[hybrid DFT (HSE06)] zinc blende InP, interstitial Cr diffusion, singly positive, unpaired electrons: 5: migration barrier (in all three dimensions) = 0.74 eV
[DFT (r2SCAN)] zinc blende CdTe, interstitial Hf diffusion, net charge +4: migration barrier (in all three dimensions) = 1.72 eV
[DFT (r2SCAN)] wurtzite AlN, interstitial Mn diffusion, singly positive (remark: The lowest form's or the saddle's largest moves, in the smaller cell and then in HSE06, add up to over 0.8 Å, so HSE06's value is less sure; At the highest saddle the closed shell isn't the lowest electronic state; If the spin changes on the way, to 4 unpaired electrons, the barrier in r2SCAN could be as low as 0.92 eV; If the spin changes on the way, to 4 unpaired electrons, the barrier in HSE06 could be as low as 0.72 eV; If the spin changes on the way, to 2 unpaired electrons, the barrier in r2SCAN in the smaller cell could be as low as 1.69 eV): migration barrier (within the (0 0 1) plane) = 3.19 eV, upper bound on the migration barrier (in all three dimensions) = 4.13 eV
[DFT (r2SCAN)] 3C-SiC, interstitial Pd diffusion, singly positive, unpaired electrons: 1: migration barrier (in all three dimensions) = 1.50 eV
[DFT (r2SCAN)] rutile GeO2, O vacancy (V_{O}) diffusion, doubly positive (remark: not checked against measurements): migration barrier (one hop, over the shortest distance, 2.42 Å) = 0.71 eV
[CCSD(T) embedded in RPA+] cuprite Cu2O, interstitial H diffusion, singly negative (remark: The lowest form's or the saddle's largest moves, in the smaller cell and then in HSE06, add up to over 0.8 Å, so HSE06's value is less sure; this method missed its lab check): migration barrier (in all three dimensions) = 0.20 eV
[RPA+ on r²SCAN's orbitals] corundum Al2O3, interstitial F diffusion, singly negative (remark: this method missed its lab check): migration barrier (in all three dimensions) = 2.45 eV
[RPA+ on r²SCAN's orbitals] polar orthorhombic HfO2, interstitial Br diffusion, singly positive (remark: this method missed its lab check): migration barrier (along [1 0 0]) = 1.27 eV
[RPA+ on HSE06's orbitals] rutile SnO2, interstitial Cl diffusion, singly negative (remark: this method missed its lab check): migration barrier (along [0 0 1]) = 0.17 eV
[hybrid DFT (HSE06)] diamond-cubic Si, interstitial Zn diffusion, doubly positive: migration barrier (in all three dimensions) = 0.42 eV
[CCSD(T) embedded in RPA+] RbBr, Br migration by the vacancy mechanism, rock-salt, charge +1: migration barrier (one hop, over the shortest distance, 4.90 Å) = 0.68 eV
[hybrid DFT (HSE06)] zinc blende GaSb, interstitial Na diffusion, singly positive: migration barrier (in all three dimensions) = 0.93 eV
[RPA+ on r²SCAN's orbitals] bixbyite In2O3, interstitial Pt diffusion, doubly positive (remark: r2SCAN's barrier changed by +0.32 eV from the smaller supercell to the larger, so it may not be converged in the cell's size; this method missed its lab check): migration barrier (in all three dimensions) = 1.38 eV
[HSE06 on a learned potential's paths] Bi2ZnO5 (space group Pbca, orthorhombic), Zn vacancy (V_{Zn}) diffusion, ion charge: 2, path: the easiest: migration barrier = 0.94 eV
[DFT (r2SCAN)] SiGe (space group F-43m), Hf migration by the interstitial mechanism, ordered zinc-blende, charge 0, unpaired electrons: 2 (remark: If the spin changes on the way, to 0 unpaired electrons, the barrier in HSE06 could be as low as 1.75 eV): migration barrier (in all three dimensions) = 1.89 eV
[hybrid DFT (HSE06)] bulk 2H-WSe2, interstitial Si diffusion, net charge 0 (remark: this method missed its lab check): migration barrier (within the (0 0 1) plane) = 1.68 eV
[CCSD(T) embedded in RPA+] zinc blende ZnS, interstitial Be diffusion, doubly positive (remark: this method missed its lab check): migration barrier (in all three dimensions) = 1.41 eV
[DFT (r2SCAN)] AlAs (space group F-43m), H migration by the interstitial mechanism, zinc-blende, charge +1: migration barrier (in all three dimensions) = 0.50 eV
[hybrid DFT (HSE06)] fluorite-type CaF2, interstitial Hf diffusion, doubly positive, unpaired electrons: 2: migration barrier (in all three dimensions) = 2.76 eV
[RPA+ on r²SCAN's orbitals] anatase TiO2, interstitial Ar diffusion, net charge 0 (remark: this method missed its lab check): migration barrier (in all three dimensions) = 0.59 eV
[hybrid DFT (HSE06)] monoclinic ZrO2, interstitial S diffusion, doubly positive: migration barrier (within the (1 0 0) plane) = 2.32 eV
[r²SCAN on a learned potential's paths] HfNiGa (space group P-62m), Ga migration by the interstitial mechanism, path: the easiest: migration barrier = 0.02 eV
[hybrid DFT (HSE06)] CsCl, Cl migration by the vacancy mechanism, CsCl-type, charge +1 (remark: not checked against measurements): migration barrier (one hop, over the shortest distance, 4.14 Å) = 0.29 eV
[DFT (r2SCAN)] GaAs, Au migration by the interstitial mechanism, zinc-blende, charge +1: migration barrier (in all three dimensions) = 0.28 eV